Computed values

LuNaO2 (10-10) (R-3m), t_film = 4.8 Å; r2SCAN+rVV10; WF: 3.63 eV
gallium selenide (GaSe), freestanding sheet; BLYP+D3(BJ); electron affinity (EA): 3.33 eV
PdAu2Zn6 (C2/m); BLYP; theoretical energy gap: 0.00 eV
alpha-cristobalite GeO2 (P41212), Li substituting for Ge, 1 in 8; HSE; theoretical largest E_g near the Fermi energy: 3.237 eV; theoretical energy of the lowest unoccupied state relative to the highest occupied state: 0.397 eV; total spin moment per cell: 1 μB; largest atomic spin magnetic moment: 0.414 μB; vs lab value: undoped GeO2 (rutile, P42/mnm): band gap 4.6 eV